Simulation summary

| Compound | System | Functional | Remark | Electron injection barrier at the electrode from which the polarization points away [eV] | Electron Schottky barrier height with polarization pointing toward the interface [eV] | φBp at the interface where P points from the electrode into the film [eV] | p-type Schottky barrier with polarisation pointing towards the interface [eV] |
|---|---|---|---|---|---|---|---|
| shorted capacitor of wurtzite Al0.67Sc0.33N (0001) on Pt(111) and under W-ended WN(0001) | 8 cation planes thick, ordered alloy with zigzag chains of the rarer cation, fcc Pt and NiAs-type WN strained to fit the film, abrupt single-domain model, polarized toward the top interface | RPBE on r2SCAN+rVV10 geometries | the same calculation in HSE06 missed its lab check | 1.60 | 1.32 | 1.29 | 1.57 |
| shorted metal-ferroelectric-metal structure of Pca2_1 Hf0.5Zr0.5O2(001) with Ti-terminated TiN(111) as top and bottom electrodes | 8 cation planes thick, ordered alloy, rock-salt TiN strained to fit the film, single domain, polarization counted from cubic fluorite, with Si in place of all the outermost cations at its top interface, polarized away from the top interface | PBEsol on r2SCAN+rVV10 geometries | the same calculation in HSE06 missed its lab check; an interface reacted; the film became distorted at an interface | 1.37 | 0.24 | 2.67 | 3.81 |
| a shorted capacitor of polar (Pca21) ZrO2 (111) between Ru(0001) electrodes | 6 cation planes thick, hcp Ru strained to fit the film, abrupt single-domain model, polarization counted from cubic fluorite, with 1/2 H added for each outermost cation at its top interface, polarized away from the top interface | HSE06 band edges on the r2SCAN+rVV10 line-up | this method missed its lab check | 2.14 | 2.27 | 3.37 | 3.23 |
| (001)-oriented tetragonal P4mm BaTiO3 sandwiched between a SrO-terminated SrRuO3(001) bottom electrode and a SrO-terminated SrVO3(001) top electrode, electrodes shorted | 17 cation planes thick, ending in TiO2, cubic perovskite SrRuO3 and cubic perovskite SrVO3 strained to fit the film, abrupt single-domain model, polarized away from the top interface, reached by spontaneous reversal from the opposite polarity | spin-polarized r2SCAN+rVV10 on geometries relaxed without spin | the same calculation in HSE06 missed its lab check; sensitive to spin; a band edge is near the Fermi level in r2SCAN+rVV10, so carriers may spill into the film | 0.58 | 0.06 | 1.64 | 2.16 |
| TiN(001)/P4mm-KNbO3(001)/TiN(001) capacitor under short-circuit boundary conditions | 16 cation planes thick, ending in NbO2 below and KO above, rock-salt TiN strained to fit the film, started as one domain, polarized toward the top interface, polarity named as it started | LDA on r2SCAN+rVV10 geometries | the same calculation in HSE06 missed its lab check; the electrode is strained by up to 6.0%; the film split into two opposed domains, so its polarization and field are only means; carriers spilled into the film in r2SCAN+rVV10, so barriers and fields reflect a pinned band edge, not the interface; rough, as the potential in the film isn't linear | -0.34 | -0.66 | 1.81 | 2.12 |
| Pca2_1 Hf0.5Zr0.5O2(111) ferroelectric capacitor with Pt(111) electrodes under short-circuit boundary conditions | 6 cation planes thick, ordered alloy, fcc Pt strained to fit the film, abrupt single-domain model, polarization counted from cubic fluorite, with 1/2 N added for each outermost cation at its top interface, polarized away from the top interface | HSE06 band edges on the r2SCAN+rVV10 line-up | this method missed its lab check; an electrode reconstructed | 3.26 | 2.83 | 2.45 | 2.88 |
| shorted FeCAP made of (001)-oriented Pca21 Hf0.5Zr0.5O2 and Mo(110) electrodes | 8 cation planes thick, ordered alloy, bcc Mo strained to fit the film, abrupt single-domain model, polarization counted from cubic fluorite, with Ru in place of the metal of the electrode's first plane at its top interface, polarized away from the top interface | PBEsol with a finer k-mesh on r2SCAN+rVV10 geometries | the same calculation in HSE06 missed its lab check | 1.60 | 1.28 | 2.43 | 2.75 |
| a shorted capacitor of tetragonal (P4mm) BaTiO3 (001) between Pt(001) electrodes | 25 cation planes thick, ending in BaO, fcc Pt strained to fit the film, abrupt single-domain model | RPBE on r2SCAN+rVV10 geometries | the same calculation in HSE06 missed its lab check | 0.50 | 0.93 | 1.42 | 0.98 |
| wurtzite Al0.67Sc0.33N(0001) capacitor with short-circuited Pt(111) electrodes | 8 cation planes thick, ordered alloy with zigzag chains of the rarer cation, fcc Pt strained to fit the film, abrupt single-domain model, with Mo in place of the metal of the electrode's first plane at its top interface, polarized toward the top interface | TASK on r2SCAN+rVV10 geometries | the same calculation in HSE06 missed its lab check; an electrode reconstructed | 2.28 | 1.87 | 1.59 | 2.01 |
| wurtzite AlN(0001) capacitor with Ru(0001) electrodes under short-circuit boundary conditions | 8 cation planes thick, hcp Ru strained to fit the film, abrupt single-domain model, with 1/3 N removed for each outermost cation at its top interface, polarized toward the top interface | TASK on r2SCAN+rVV10 geometries | the same calculation in HSE06 missed its lab check | 3.76 | 1.01 | 2.17 | 4.92 |